compound & space group & system & method & remark & avg. dopant–NN distance (12 neighbors) [Å] \\
\hline
cubic CaSiO3 perovskite & Pm-3m & Pd substituting for Ca, 1 in 8 & DFT (r2SCAN) & doubtful: the cell's symmetry or starting geometry may have kept it from a lower structure & 2.544 \\